Computed values

We ran r2SCAN+U on Mn3TeO6 (space group R-3) (at 600 K) and found that its lattice thermal conductivity along the a axis within a single 100 nm grain is 1.9 W m-1 K-1, its lattice thermal conductivity along the b axis within a single 100 nm grain is 1.9 W m-1 K-1 and its κ_L along c in a single 100 nm grain is 1.8 W m-1 K-1. When LaTiSbO6 (space group P312) (at T = 300 K) is calculated with r2SCAN meta-GGA, the lattice thermal conductivity along the a axis within a single 100 nm grain is 4.1 W m-1 K-1, the lattice thermal conductivity along the b axis within a single 100 nm grain is 4.1 W m-1 K-1 and the κ_L along c in a single 100 nm grain is 3.3 W m-1 K-1. We ran r2SCAN meta-GGA on SnIrSe (space group P21/c) (at T = 600 K) and found that its lattice thermal conductivity along the a axis within a single 100 nm grain is 4.0 W m-1 K-1, its lattice thermal conductivity along the b axis within a single 100 nm grain is 4.1 W m-1 K-1 and its κ_L along c in a single 100 nm grain is 3.9 W m-1 K-1. When CuNi2TeO6 (space group P1) (at T = 300 K) is calculated with r2SCAN+U, the lattice thermal conductivity along the a axis within a single 100 nm grain is 5.6 W m-1 K-1, the lattice thermal conductivity along the b axis within a single 100 nm grain is 5.0 W m-1 K-1 and the κ_L along c in a single 100 nm grain is 5.1 W m-1 K-1. We ran r2SCAN meta-GGA on Sr2Fe3O3S2 (space group Pbam) (at T = 300 K) and found that its lattice thermal conductivity along the a axis within a single 100 nm grain is 1.2 W m-1 K-1, its lattice thermal conductivity along the b axis within a single 100 nm grain is 1.1 W m-1 K-1 and its κ_L along c in a single 100 nm grain is 2.0 W m-1 K-1. We ran r2SCAN meta-GGA on BaVO2(AsO4) (space group P21/c) (at 300 K) and found that its lattice thermal conductivity along the a axis within a single 100 nm grain is 0.95 W m-1 K-1, its lattice thermal conductivity along the b axis within a single 100 nm grain is 1.5 W m-1 K-1 and its κ_L along c in a single 100 nm grain is 1.6 W m-1 K-1. When Ba2SiO2S2 (space group P21/m) (at T = 600 K) is calculated with r2SCAN meta-GGA, the lattice thermal conductivity along the a axis within a single 100 nm grain is 0.75 W m-1 K-1, the lattice thermal conductivity along the b axis within a single 100 nm grain is 1.4 W m-1 K-1 and the κ_L along c in a single 100 nm grain is 0.80 W m-1 K-1. We ran r2SCAN+rVV10 on Ba2Mn2Bi2O (space group P63/mmc) (at 600 K) and found that its lattice thermal conductivity along the a axis within a single 100 nm grain is 1.4 W m-1 K-1, its lattice thermal conductivity along the b axis within a single 100 nm grain is 1.4 W m-1 K-1 and its κ_L along c in a single 100 nm grain is 1.2 W m-1 K-1.